DFT results

- Sr2Pd2Al (space group Fdd2): r²SCAN energy of formation -0.7 eV/atom
- La6ThO10(O2) (space group P2/m): r²SCAN volume 16 Å³/atom
- HgCd2Cl6 (space group R-3m): r2SCAN+rVV10 energy of formation -1.2 eV/atom
- Cd-doped Al12Ga20In4N36: VASP (PBE+U) barrier to hole capture 0.0806 eV, luminescence energy 2.38 eV
- K2LuYO4 (space group P2/m): r²SCAN volume 16 Å³/atom
- LaPdP (space group P63/mmc): r²SCAN volume 21 Å³/atom
- InP: the InP(110) surface with 1 Cl, 1 S and 2 H added, structure 77328b: our DFT code (PBEsol) energy from the start -1.05 eV
- Ti6Ge5 (space group Ibam): r²SCAN theoretical band gap 0.0 eV